At the DFT (PBEsol) level, Co3Pd5 [No. 123] shows a density of states within about 0.4 eV of the Fermi level of 1.126 states/eV per atom, a spin polarisation near the Fermi level of -66.11 % and a largest spin moment on one atom of 1.988 μB.

At the r2SCAN+SOC level, a neutral vacancy on the Ag sublattice (V_Ag) (14-fold site) in SrAg8Ga4 [No. 12] (26-atom supercell) shows a density of states within about 0.4 eV of the Fermi level of 0.300 states/eV per atom.

At the r2SCAN+D3(BJ) level, a Cd substitutional on Au (Cd_Au) (11-fold site) in Au4Ag7 [No. 187] (substituted fraction x = 1/16) shows a density of states within about 0.4 eV of the Fermi level of 0.274 states/eV per atom.

According to DFT (PBEsol), Au substituting for Pt in Fe6PtNi2 [C2/m] (1 in 4) has a density of states within about 0.4 eV of the Fermi level of 1.012 states/eV per atom, a spin polarisation near the Fermi level of -21.75 %, a net spin moment of the cell of 66.9 μB and a largest spin moment on one atom of 2.632 μB.

At the HSEsol level, a neutral vacancy on the Ti sublattice (V_Ti) (3-fold site) in Ti3PtC2 [No. 194] (48-atom supercell) shows a density of states within about 0.4 eV of the Fermi level of 0.391 states/eV per atom.

According to DFT (r2SCAN), Mo7W2Ir3Pt3Al9 [P1] has a density of states within about 0.4 eV of the Fermi level of 0.720 states/eV per atom and an energy of mixing from Mo3IrPtAl3 and W3IrPtAl3 in the P3 structure of 0.302 meV/atom.

According to DFT (PBEsol), BaSr3Ca2Tc2O12 [No. 81] has a density of states within about 0.4 eV of the Fermi level of 0.519 states/eV per atom and an energy of mixing from Ba2CaTcO6 and Sr2CaTcO6 in the I4/m structure of 5.295 meV/atom.

According to r2SCAN+D3(BJ), a neutral Li interstitial (Li_i) in V2WMoS8 [No. 187] (36-atom supercell) has a density of states within about 0.4 eV of the Fermi level of 0.214 states/eV per atom, a spin polarisation near the Fermi level of -56.59 %, a net spin moment of the cell of 4.715 μB and a largest spin moment on one atom of 0.877 μB.